{"formula": "cleavage of the Si–O bond in Si(CH₃)(OH)₂-OH, a molecular model of low-k organosilicate glass, by aqueous HF + H₃O⁺", "case": "reactants plus 3 explicit H2O, preformed etchant complex conc. 1 M, associative mechanism", "xc": "LC-ωPBE-D3(BJ)/SMD//B3LYP-D4", "remark": "this method missed its lab check", "Gibbs energy ΔG of the post-reactive complex relative to the reactants at infinite separation (25 °C) [kJ mol⁻¹]": -7.4}
{"formula": "AuAl2", "sg": "Fm-3m", "case": "fluorite-type structure, in shear on (001) along [110], other stresses relaxed", "xc": "r²SCAN", "lowest Christoffel eigenvalue ρv² over all propagation directions at 7% shear strain [GPa]": 18.9, "lowest Christoffel eigenvalue ρv² over all propagation directions at 10.5% shear strain [GPa]": 13.0}
{"formula": "monoclinic Ga₂O₃", "case": "Zn_Ga–Ge_Ga complex, charge +1, spin 1/2, on the Ga site with 4 O at a mean 1.84 Å and the Ga site with 4 O at a mean 1.84 Å, about C1 symmetry, nucleus: Ga with 4 O at 1.82 to 1.87 Å, 3.23 Å from the atom with the most spin", "xc": "PBEsol on HSE06 geometries", "Voronoi atomic spin population ρ [electrons]": -0.001}
{"formula": "gas-phase ion-pair formation e⁻ + Pd(OH)(Me-amd) → Pd(OH)⁻ + Me-amd⁺ (rearranged) + e⁻", "case": "Me-amd: N,N'-dimethylacetamidinato", "xc": "PBE0-D3(BJ)//ωB97X-D3(BJ)", "remark": "not checked against measurements", "thermodynamic threshold energy at 0 K [eV]": 9.67}
{"formula": "amorphous oxide of In and Ga in the atomic ratio 3:1", "case": "Ga atom (bonded to 4 O; to 5 O without the defect; 3.54 Å from the defect) at interstitial H (charge +1; as a hydroxyl; nearest metals Ga at 2.4 Å, In at 2.6 Å, In at 2.7 Å, In at 2.8 Å and In at 3.1 Å)", "xc": "LAK on r²SCAN geometries", "remark": "such values missed their lab check; a learned potential made the glass; the sign means little, as η is near 1", "⁷¹Ga quadrupolar coupling constant C_Q [MHz]": 9.2}
{"formula": "formation of ScCl₂* and Cl* from adsorbed ScCl₃ on (010)-oriented ScSi with Sc/Si surface termination (Miller indices for c < a < b)", "xc": "harmonic transition-state theory on rev-vdW-DF2", "remark": "this method missed its lab check on barriers", "base-10 logarithm of the forward reaction rate constant in s⁻¹ at 200 °C": 4.4, "base-10 logarithm of the forward reaction rate constant in s⁻¹ at 300 °C": 5.9, "base-10 logarithm of the forward reaction rate constant in s⁻¹ at 400 °C": 6.9, "lg(k_rev/s⁻¹) at 300 °C, site-normalised, unit coverages": 10.9, "log10 γ at 300 °C, γ = reaction probability per gas-surface collision": 0.0}
{"formula": "(V_O + 2F) defect near the interface of amorphous Al₂O₃ with a WSe₂ monolayer", "case": "1.7 Å into the a-Al₂O₃ from interface 1", "xc": "r²SCAN+rVV10", "remark": "one site in one model; not checked against measurements", "passivation reaction energy (negative = exothermic) with F₂ molecules as the reservoir, E_F at mid-gap of monolayer WSe₂ [eV]": -10.19, "passivation reaction energy (negative if exothermic) from 2 HF, releasing H2 (Fermi level at mid-gap of monolayer WSe2) [eV]": -4.56}
{"formula": "adsorbate-free (1̄11) face of monoclinic-phase HfO₂", "case": "band of the Si-O stretch of O bonded to two Hf and Si (one mode per cell) at the reacting site after the step SiCl4 → SiCl3* + Cl*, computational cell 1.3 nm² in area", "xc": "PBEsol", "remark": "not checked against measurements; the product may have lower forms; rough, from few k-points", "sum of the two in-plane components of the infrared intensity per cell [km/mol]": 77}
{"formula": "tetragonal Ta₄N₃", "sg": "I4/mmm", "case": "Snᵢ center, vacancy-ordered rock-salt structure", "xc": "PBEsol on r²SCAN geometries", "remark": "not checked against measurements", "Sn defect formation energy (reference: elemental bulk Sn) [eV]": 8.33}
{"formula": "orthorhombic Si₂N₂O", "sg": "Cmc2₁", "case": "B_Si–Al_Si complex, charge -1, spin 1/2, about C1 symmetry, nucleus: B with 1 O at 1.46 Å and 3 N at 1.57 to 1.62 Å, part of the defect, 1.62 Å from the atom with the most spin", "xc": "r²SCAN on HSE06 geometries", "remark": "in a test radical the isotropic part was over 25% off the all-electron value", "a_iso(¹¹B) [MHz]": -17.0, "¹¹B anisotropic hyperfine constant b (A∥ = a + 2b) [MHz]": 1.89}
{"formula": "amorphous In-Ga oxide (In:Ga = 1:5)", "case": "Ga atom (bonded to 4 O; 3.07 Å from the defect) at interstitial H (charge -1; as H on metal; nearest metals In at 1.7 Å, Ga at 2.3 Å, Ga at 2.7 Å, Ga at 2.9 Å and Ga at 3.0 Å)", "xc": "HSE06 on r²SCAN geometries", "remark": "such values missed their lab check; a learned potential made the glass; usually not the lowest form at this charge; includes a lasting rearrangement of the glass", "⁷¹Ga quadrupolar coupling constant C_Q [MHz]": 22.2}
{"formula": "gaseous BF2I", "case": "name: difluoroiodoborane", "xc": "binary-encounter-Bethe (BEB) theory on Hartree-Fock orbitals with an ωB97M-V threshold", "remark": "this method missed its lab check", "peak value of the total electron ionisation cross-section Q_ion [Å²]": 7.77}